Calculated properties

PET-OMAD-S (machine-learned potential) run on TiCu5 [#216], [110] axis strained uniaxially by +1% finished: E_strain = 0.759 meV per atom, uniaxial tensile stress (negative in compression) = 1.922 GPa